With DFT-PBEsol, we obtain for ordered Cd0.5Hg0.5Te [P-4m2] an atomic volume of 34 Å³ per atom.